Simulation summary

- H-terminated Si(110) (apart from the reaction site), band of the Si-H stretch of SiH bonded to three Si (one mode per cell) at the reacting site before the step SiH2Cl2(g) → SiHCl2* + H* (at two bonded surface atoms (bare Ge and bare Ge)), 1.3 nm² surface cell: r2SCAN+rVV10 harmonic wavenumber 2143 cm-1, anharmonic wavenumber (Morse estimate) 2063 cm-1, harmonic wavenumber with D in place of H 1541 cm-1